Within r2SCAN, Cs4TeHI in I4mm is found to have an elastic stiffness constant C13 of 8.25 GPa, an elastic stiffness constant C33 of 19.24 GPa, an elastic stiffness constant C44 of 3.88 GPa, a Poisson's ratio (Hill) of 0.297, an aggregate compressional wave velocity V_P of 2.101 km/s and a transverse sound velocity v_t of the polycrystalline aggregate of 1.129 km/s.
BaFe₂H₆ in P6/mmm, #191 was studied in PBEsol, where its elastic stiffness constant C13 equals 37.48 GPa, its elastic stiffness constant C33 equals 88.55 GPa, its elastic stiffness constant C44 equals 36.09 GPa, its maximum spin magnetic moment on a single atom equals 2.070 μ_B, its Poisson's ratio (Hill) equals 0.263 and its aggregate compressional wave velocity V_P equals 4.937 km/s.